Computed values

ZnAlAg2Pd4 in P4/mmm, #123 by GGA-PBEsol -> lowest optical phonon at the zone centre (negative if imaginary) 107.4 cm⁻¹
AgCu2Au in P4/mmm, #123 by GGA-PBEsol -> density of states within about 0.2 eV of the Fermi level 0.263 states/eV per atom, mean Fermi velocity 8.702 10⁵ m/s, shear modulus (Hill average) 41.97 GPa, Young's modulus (Hill average) 115.5 GPa, elastic constant C11 204.9 GPa, elastic constant C12 120.3 GPa
indium monobismuthide in Fm-3m, #225 by PET-OMAD-S (machine-learned potential) -> shear modulus (Hill average) 16.86 GPa, Young's modulus (Hill average) 45.27 GPa, elastic constant C11 108.8 GPa, elastic constant C12 17.48 GPa, elastic constant C44 7.34 GPa, Poisson's ratio (Hill average) 0.343
orthorhombic tricopper germanide, ε_[100] = +1%, uniaxial by optB88-vdW -> density of states within about 0.2 eV of the Fermi level 0.264 states/eV per atom
Cs5HF4 in C2/m, #12 by PET-MAD-S 1.6 (machine-learned potential) -> lowest optical phonon at the zone centre (negative if imaginary) 42.02 cm⁻¹
NbRbS3 in Amm2, #38 by RPA@r2SCAN (remark: doubtful: it includes the strain energy of another functional's geometry) -> energy of formation -1.21 eV per atom
ordered PtS1.25Te0.75 in Pm, #6 by MS0 (remark: doubtful: it includes the strain energy of another functional's geometry) -> energy of formation -0.35 eV per atom
LiBSe2 in I-42d, -1.5% uniaxial strain along [001], other dimensions held by LDA -> calculated smallest direct gap 1.599 eV
iron(II) diphosphate in P21/c, #14 by PBEsol+U -> mean electron mass 6.05 electron masses
CuCo7Nb3Ti in R3m, #160 by LDA (remark: doubtful: it includes the strain energy of another functional's geometry) -> energy of formation -0.22 eV per atom
PbCuHf in Pnma, #62, +2% biaxial strain in (100), no Poisson relaxation by GGA-PBEsol -> calculated band gap 0.00 eV
PtVNb2 in P42/mmc, #131, ferromagnetic (110) planes stacked antiferromagnetically by GGA-PBEsol -> density of states within about 0.4 eV of the Fermi level 1.172 states/eV per atom, spin polarisation near the Fermi level 4.38 %, energy relative to the ferromagnetic start 4.91 meV per V atom
CoCu2Ca2O2S2 in I4/mmm, #139 by r²SCAN -> density of states within about 0.2 eV of the Fermi level 0.174 states/eV per atom, spin polarisation near the Fermi level -56.57 %, largest spin moment on one atom 1.397 μB
CuBaTeO6 in P312, #149 by MACE-MPA-0 (machine-learned potential) -> elastic constant C44 25.69 GPa, Poisson's ratio (Hill average) 0.326, longitudinal speed of sound in a polycrystal 4.876 km/s, transverse speed of sound in a polycrystal 2.478 km/s, elastic Debye temperature 332.7 K
CaSe in R-3m by rev-vdW-DF2 -> volume 37.5 Å³ per atom
TaFeLaBaO6 in I-4, #82, ε_[100] = -2.4%, uniaxial by r²SCAN (remark: doubtful: the cells may be in different spin or electronic states, so their differences needn't come from the stated change) -> density of states within about 0.2 eV of the Fermi level 0.137 states/eV per atom, largest spin moment on one atom 3.499 μB